1. Ba2V3O9 [P21]: HSE06 calculated largest energy gap near the Fermi level 2.888 eV, calculated energy gap between occupied and unoccupied states 2.888 eV, maximum spin magnetic moment on a single atom 0.781 μ_B
2. LiZnCl3 [Cmc2_1], Cu-on-Zn substitution, 1 out of 6: HSE06+D3(BJ) calculated largest energy gap near the Fermi level 3.311 eV, calculated energy gap between occupied and unoccupied states 2.489 eV, total spin magnetic moment of the cell 1 μ_B, maximum spin magnetic moment on a single atom 0.700 μ_B